Formula; System; Theory; Remark; Switching energy barrier [meV per 4-atom cell]
SnS-type SnGeTe₂ monolayer, GeTe side up and SnTe side down; uniform polarization reversal at fixed lattice; r2SCAN+rVV10; not checked against measurements; 90.74